Relaxed structures from a DFT study of the reaction O-H* + InMe3 → O-InMe2* + CH4 (first ligand exchange) on Si(111), with one OH on each top Si atom

They can include metastable forms, forms that only their symmetry keeps from distorting, and reference structures, such as a clean host or a free molecule. Many lattices were held, and may come from another functional. Learned potentials proposed many of the starting structures, and made any amorphous part.

A slab (2 C, 23 H, 1 In, 9 O and 54 Si atoms), relaxed in r2SCAN+rVV10 with the first 27 atoms held:
89
Lattice="11.531 0 0 -5.7655 9.9861 0 0 0 27.5" pbc="T T F"
H 1.922 1.11 6
H 5.765 1.11 6
H 9.609 1.11 6
H 0 4.439 6
H 3.844 4.439 6
H 7.687 4.439 6
H -1.922 7.768 6
H 1.922 7.768 6
H 5.765 7.768 6
Si 1.922 1.11 7.495
Si 5.766 1.11 7.495
Si 9.609 1.11 7.495
Si 0 4.438 7.495
Si 3.844 4.438 7.495
Si 7.687 4.438 7.495
Si -1.922 7.767 7.495
Si 1.922 7.767 7.495
Si 5.766 7.767 7.495
Si 0 0 8.28
Si 3.844 0 8.28
Si 7.687 0 8.28
Si -1.922 3.329 8.28
Si 1.922 3.329 8.28
Si 5.766 3.329 8.28
Si -3.844 6.658 8.28
Si 0 6.658 8.28
Si 3.844 6.658 8.28
Si 0.013 0.001 10.617
Si 3.851 0.003 10.632
Si -1.921 3.335 10.629
Si 1.921 3.33 10.625
Si 5.776 3.337 10.63
Si 3.845 6.638 10.613
Si -3.841 6.66 10.635
Si -0.021 6.662 10.637
Si 1.912 9.981 10.622
Si 3.848 8.864 11.336
Si -0.001 2.218 11.404
Si 3.853 2.226 11.401
Si 7.696 2.211 11.405
Si 1.907 5.554 11.388
Si 5.771 5.554 11.428
Si -3.835 8.882 11.419
Si -1.934 5.543 11.454
Si 0 8.88 11.451
Si 1.893 5.53 13.729
Si 3.859 8.824 13.653
Si 0.006 2.194 13.754
Si 3.858 2.23 13.751
Si 7.741 2.226 13.756
Si -1.951 5.529 13.825
Si 5.781 5.535 13.785
Si -3.829 8.877 13.776
Si 0.019 8.881 13.83
Si 9.633 1.012 14.479
Si 1.943 1.114 14.538
Si 5.81 1.156 14.516
Si -0.01 4.403 14.539
Si 3.824 4.452 14.506
Si 1.966 7.738 14.515
Si 5.766 7.765 14.52
Si -1.912 7.764 14.572
Si 7.661 4.403 14.653
O 9.66 0.67 16.121
O 1.961 1.104 16.212
O 5.893 1.325 16.235
O 0.061 4.236 16.204
O 3.745 4.362 16.17
O 2.106 7.63 16.18
O -1.86 7.823 16.243
O 5.701 7.787 16.191
O 7.576 4.309 16.262
H 1.801 1.971 16.607
H 3.667 5.212 16.619
H 2.455 8.428 16.596
H 5.505 8.661 16.554
H 5.119 0.954 16.682
H 9.642 1.414 16.736
H 0.078 5.061 16.703
H -2.665 7.525 16.684
In 6.867 3.004 17.706
H 9.549 2.598 18.188
H 4.202 3.032 18.337
H 8.692 1.055 18.527
C 8.644 2.142 18.604
H 4.925 4.598 18.726
C 5.073 3.518 18.776
H 8.621 2.396 19.668
H 5.178 3.22 19.821
